Simulation summary

At the r2SCAN+rVV10 level, Hf5CuSn3 intermetallic in P63/mcm shows a mean atomic volume of 20 Å³ per atom.

According to HSE06 + SOC, ZnCdSe (43.75% Zn)/Zn0.3125Cd0.25Mg0.4375Se on InP(001) has a conduction band offset of Zn0.3125Cd0.25Mg0.4375Se with respect to Zn0.4375Cd0.5625Se of 0.444 eV, a valence band offset of Zn0.4375Cd0.5625Se with respect to Zn0.3125Cd0.25Mg0.4375Se of 0.350 eV, a theoretical energy gap of Zn0.4375Cd0.5625Se of 1.68 eV and a theoretical energy gap of Zn0.3125Cd0.25Mg0.4375Se of 2.48 eV.

According to r2SCAN+rVV10, SrS (100) covered by TiSi2 (010) (Cmcm) has a shortest distance across the interface of 2.30 Å and an interface dipole barrier of 1.32 eV.

According to r2SCAN+rVV10, CaSe (100) covered by 1T'-MoTe2 (001) (remark: this method failed a lab check: work of separation) has a work of separation per unit area of 0.310 J/m².